Calculated properties

According to SG4, TaSe2 in P-6m2 has a density of states within about 0.4 eV of the Fermi energy of 0.665 states/eV per atom.
At the vdW-DF3-opt2 level, a neutral missing Ge atom (v_Ge) (4-fold site) in Ge3N8SiZr2 in Imm2 (pure-element reservoirs, 28-atom supercell) (remark: doubtful: it includes the strain energy of another functional's geometry) shows a ΔEf of 6.52 eV.
According to HLE16, GeHfO4 in P4/nbm (remark: doubtful) has a directionally averaged hole effective mass (harmonic mean) of 5.271 m_e.
According to HSE06, a neutral missing Zn atom (v_Zn) (site 3 of 4) in Mg3ScZn8 in P3m1 (simulation box of 36 atoms) has a density of states within about 0.4 eV of the Fermi energy of 0.295 states/eV per atom.
According to vdW-DF3-opt2, Nb2Pt in P4/nmm has a density of states within about 0.4 eV of the Fermi energy of 0.844 states/eV per atom.
At the LDA level, C2Hf3N in P-3m1 shows a density of states within about 0.2 eV of the Fermi energy of 0.161 states/eV per atom.
According to BEEF-vdW, Ga4V in Im-3m (remark: doubtful: it includes the strain energy of another functional's geometry) has a ΔEf of -0.07 eV per atom.
According to r2SCAN+D4, a two-dimensional crystal of InSiTe3 in P-31m (2-layer-thick film) has a directionally averaged hole effective mass (harmonic mean) of 0.323 m_e.
At the r²SCAN level, a Sn-for-Sc substitution (Sn_Sc) in F3Sc in Pm-3m (1 out of 8) shows a total magnetization of the cell of 1 μ_B and a largest single-site spin moment (m_max) of 0.285 μ_B.
At the HSE06 level, LiAgCuPS4 in Aem2 shows a mean interatomic distance between lithium and its 4 nearest neighbouring atoms of 2.531 Å.
According to EAM (force field), AlCoTa4 in P4/mcc has a cell volume per atom of 16.7 Å³ per atom.
According to r²SCAN, a neutral S-on-Pb antisite defect (S_Pb) (site 1 of 3) in Cd3Pb3S5Se in P1 (simulation box of 24 atoms) has an average outward breathing displacement of the defect's nearest neighbours of -0.022 Å and a greatest distance moved by any host atom of 0.345 Å.
At the r²SCAN level, the (001) face of CGa2Nb3 in P4132 (film thickness 5.3 Å) shows an avg. NN distance rNN of 2.268 Å, a vertical distance between the film's topmost and bottommost nuclei of 4.498 Å and a shortest nearest-neighbor distance of 1.986 Å.
At the HLE17 level, CrF5 in C2/c shows a largest single-site spin moment (m_max) of 1.191 μ_B.
According to HSE06, a Pt-for-Ni substitution (Pt_Ni) in F6Ni2Sr in P-31m (1 out of 6) has a computed maximum bandgap in the neighbourhood of the Fermi energy of 3.917 eV, a computed ε(lowest unoccupied) − ε(highest occupied) of 3.917 eV, a total magnetization of the cell of 12 μ_B and a largest single-site spin moment (m_max) of 1.801 μ_B.
At the rVV10 level, Ta substituting for V in NbVS5 in P21/m (1 in 4) (remark: doubtful: the cell isn't fully relaxed) shows a density of states within about 0.4 eV of the Fermi energy of 0.292 states/eV per atom, a degree of spin polarisation around EF of 11.87 %, a total magnetization of the cell of 5.615 μ_B and a largest single-site spin moment (m_max) of 1.550 μ_B.